A Zn atom (bonded to 4 O; to 5 O without the defect; 2.32 Å from the defect) at an O vacancy (charge +2; the missing O was bonded to 2 Ga and 2 Zn; nearest metals Ga at 2.1 Å, Zn at 2.2 Å, Zn at 2.3 Å, Ga at 2.3 Å and In at 3.4 Å) in a-InGaZnO₄ (cooling rate 3 K/ps) was studied in LAK on r2SCAN geometries (remark: such values missed their lab check; a learned potential made the glass; the sign means little, as η is near 1), where its quadrupole coupling C_Q of ⁶⁷Zn equals -16.9 MHz.